DFT results

PET-OMat-S+D3(BJ) (machine-learned potential) run on Sn₃PbO₄H₆ (space group Fm3̄m, cubic), at 12 GPa finished: average volume per atom = 10.0 Å³ per atom
DFT (PBE) run on bridgmanite (MgSiO₃) (space group Pnma, orthorhombic), at 2.5 GPa (remark: doubtful: it includes the strain energy of another functional's geometry) finished: enthalpy relative to the Cm phase = -168.2 meV atom⁻¹
r2SCAN+rVV10 run on VMo₃Se₄Te₄ (space group Cm, monoclinic), +0.5% [100] uniaxial strain finished: density of states N(E) averaged over approximately EF ± 0.4 eV = 0.449 states/eV per atom, strain energy Es = 0.034 meV atom⁻¹, applied uniaxial stress (σ > 0 for tension) = 0.176 GPa
PBE+D3(BJ) run on CsCl-type AuLi (remark: without LO-TO splitting) finished: highest Γ-point phonon frequency = 367 cm⁻¹
DFT-LDA run on SnZrSr₂O₆ (space group P4/mmm, tetragonal) (remark: doubtful) finished: harmonic mean of the directional hole effective masses = 1.129 m₀
PET-OMat-S (machine-learned potential) run on Mg8S7Se (space group P3m1) finished: formation enthalpy = -1.40 eV/atom
DFT (PBEsol) run on FePd₂Co (space group P4/mmm, tetragonal) finished: magnetic moment = 1.39 μ_B/atom
DFT (PBEsol) run on C-type Y₂O₃, +1.2% isotropic strain within the (001) plane finished: electron effective mass = 0.51 m₀
PBE+D3(BJ) run on WMoS4 (space group P-6m2), -3% biaxial strain in the (0001) plane finished: electron effective mass = 0.45 m₀
DFT (PBE) run on Re2Se3Te (space group P3m1) finished: magnetic moment = 0.07 μ_B/atom
DFT-LDA run on AlGaIn₃Sb₅ (space group Cm, monoclinic) (remark: doubtful: it includes the strain energy of another functional's geometry) finished: formation enthalpy = -0.10 eV/atom
HSE06@PBE run on In₂GeSiO₇ (space group Cm, monoclinic), +1% isotropic strain within the (001) plane finished: calculated direct band gap = 4.235 eV